Calculated properties

With DFT (PBEsol), we obtain for the (1 1 0) surface plane of Y-Pd-In compound Y5Pd4In (P4/mmm) (7.4 Å thick film) (remark: doubtful) a density of states within about 0.2 eV of the Fermi energy of 0.659 states/eV per atom. With optB88-vdW, we obtain for CaCoNiGe2 (I-4m2) a density of states within about 0.2 eV of the Fermi energy of 0.675 states/eV per atom, a spin polarization P close to the Fermi level of -5.65 % and a maximum spin magnetic moment on a single atom of 0.563 μ_B. With HISS+SOC, we obtain for the (1 0 0) surface plane of Ca-Pt-Au-Al compound CaPtAuAl2 (P4/nmm) (8.6 Å thick film) (remark: doubtful) a density of states within about 0.2 eV of the Fermi energy of 0.439 states/eV per atom. Calculations on the (001) surface of V4AgTe8 (F-43m) (5.4 Å film) with HSE06 hybrid DFT yield a density of states within about 0.2 eV of the Fermi energy of 0.318 states/eV per atom, a spin polarization P close to the Fermi level of 28.28 % and a maximum spin magnetic moment on a single atom of 2.189 μ_B. Calculations on NaCl-type GaTe(0 0 1) (17.4 Å thick film) with r2SCAN-L yield a density of states within about 0.2 eV of the Fermi energy of 0.390 states/eV per atom. Calculations on a (110) film of Zr4NbPd3 (about 7 Å thick, with Ni for the outermost Pd) with r2SCAN meta-GGA yield a density of states within about 0.2 eV of the Fermi energy of 1.360 states/eV per atom. With HSE06 hybrid DFT, we obtain for Zr3Mn3Ge2Si (P-62m) a density of states within about 0.2 eV of the Fermi energy of 0.265 states/eV per atom, a spin polarization P close to the Fermi level of 6.41 % and a maximum spin magnetic moment on a single atom of 3.615 μ_B. With HSE06 hybrid DFT, we obtain for a (100)-oriented film of Y-Pd-Au compound YPd2Au8 (≈7-Å-thick layer with the outermost Au substituted by Ag, indices in the ordered crystal's lattice basis) (remark: doubtful) a density of states within about 0.2 eV of the Fermi energy of 0.302 states/eV per atom. With r2SCAN+SOC, we obtain for the (1 0 0) surface plane of Au-In-Sn compound Au2InSn (Pmmn) (4.2 Å thick film) a density of states within about 0.2 eV of the Fermi energy of 0.425 states/eV per atom. With r2SCAN meta-GGA, we obtain for the (1 0 1) surface plane of Fe-Pt-Ni compound Fe2Pt2Ni3 (I4/mmm) (7.8 Å thick film) a density of states within about 0.2 eV of the Fermi energy of 0.921 states/eV per atom, a spin polarization P close to the Fermi level of -58.38 % and a maximum spin magnetic moment on a single atom of 3.107 μ_B. Calculations on the (0001) surface plane of Mg-Ru-In compound Mg2RuIn (P6_3/mmc) (4.2 Å thick film) with r2SCAN meta-GGA (remark: doubtful) yield a density of states within about 0.2 eV of the Fermi energy of 0.753 states/eV per atom. With SOGGA, we obtain for VMoRu (P4/nmm) a density of states within about 0.2 eV of the Fermi energy of 0.731 states/eV per atom. Calculations on Sc2Ge (scandium germanide) (P4/nmm) with v2-sregTM yield a density of states within about 0.2 eV of the Fermi energy of 0.715 states/eV per atom. With DFT (PBEsol), we obtain for YB2C(1 0 0) (Pbam) (13.4 Å thick film) a density of states within about 0.2 eV of the Fermi energy of 0.196 states/eV per atom. With HSE03, we obtain for the (1 1 0) surface plane of Ca-Sc-Ga compound CaSc4Ga5 (P4/mmm) (9.5 Å thick film) a density of states within about 0.2 eV of the Fermi energy of 0.442 states/eV per atom. With DFT-LDA, we obtain for a (110) film of CoPt5 (about 8 Å thick ({100} on the underlying cubic axes), with Ni for the outermost Co) a density of states within about 0.2 eV of the Fermi energy of 1.559 states/eV per atom, a spin polarization P close to the Fermi level of -9.81 % and a maximum spin magnetic moment on a single atom of 1.887 μ_B. Calculations on Cu3Ge (Pm-3m) with HSE06 hybrid DFT yield a density of states within about 0.2 eV of the Fermi energy of 0.244 states/eV per atom and an average Fermi velocity of 12.60 10⁵ m/s. Calculations on the (0 0 1) surface plane of Ir-Rh compound IrRh2 (I4_1/amd) (5.7 Å thick film) with optB88-vdW yield a density of states within about 0.2 eV of the Fermi energy of 1.488 states/eV per atom. With DFT (PBEsol), we obtain for the (1 0 0) surface plane of Pt-Cu compound Pt5Cu4 (I4/mmm) (4.0 Å thick film) a density of states within about 0.2 eV of the Fermi energy of 1.570 states/eV per atom. With HSE06 hybrid DFT, we obtain for the (110) surface of V3W3N4 (P4mm) (4.1 Å film) a density of states within about 0.2 eV of the Fermi energy of 0.328 states/eV per atom. Calculations on GeSbTe3 (R3m) with r2SCAN meta-GGA yield a density of states within about 0.2 eV of the Fermi energy of 0.483 states/eV per atom. Calculations on the (100) surface of YTiNbIr2 (I-4m2) (4.3 Å film) with rev-vdW-DF2 yield a density of states within about 0.2 eV of the Fermi energy of 0.878 states/eV per atom. Calculations on the (0 1 0) surface plane of Ca-Pd-Bi compound Ca2Pd2Bi (C2/c) (11.3 Å thick film) with r2SCAN+SOC yield a density of states within about 0.2 eV of the Fermi energy of 0.404 states/eV per atom. Calculations on the Ru-Cu-Al compound RuCuAl3 (I4mm) with r2SCAN+rVV10 yield a density of states within about 0.2 eV of the Fermi energy of 0.232 states/eV per atom. Calculations on the (0 0 1) surface plane of V-Ru compound V3Ru (Cmcm) (10.4 Å thick film) with LDA (VWN) yield a density of states within about 0.2 eV of the Fermi energy of 0.996 states/eV per atom. Calculations on the (0 1 0) surface plane of Ba-Pd-Cu compound Ba3Pd2Cu2 (C2/m) (10.9 Å thick film) with r2SCAN meta-GGA yield a density of states within about 0.2 eV of the Fermi energy of 0.494 states/eV per atom. With r2SCAN meta-GGA, we obtain for the (111) surface of Rb2NbCl6 (Fm-3m) (11.5 Å film) a density of states within about 0.2 eV of the Fermi energy of 1.273 states/eV per atom. Calculations on the (11-20) surface of YPt2Al (R-3m) (4.3 Å film) with HSE06 hybrid DFT (remark: doubtful) yield a density of states within about 0.2 eV of the Fermi energy of 0.217 states/eV per atom. Calculations on the Ca-La-Ag compound CaLa2Ag6 (P6/mmm) with r2SCAN meta-GGA yield a density of states within about 0.2 eV of the Fermi energy of 0.718 states/eV per atom. With r2SCAN meta-GGA, we obtain for the (0 1 0) surface plane of Ba-Ag-Cu compound Ba2AgCu (P2_1/m) (4.6 Å thick film) (remark: doubtful) a density of states within about 0.2 eV of the Fermi energy of 0.441 states/eV per atom. With optB86b-vdW, we obtain for NbIr2Cu (I4/mmm) a density of states within about 0.2 eV of the Fermi energy of 0.575 states/eV per atom and an average Fermi velocity of 5.048 10⁵ m/s. With HSE06 hybrid DFT, we obtain for a (001)-oriented film of Mg-Pd-Sn compound Mg2Pd4Sn3 (approximately 9 Å in thickness, {0001}-oriented in the parent hexagonal frame, gallium in place of the outermost tin) a density of states within about 0.2 eV of the Fermi energy of 0.367 states/eV per atom.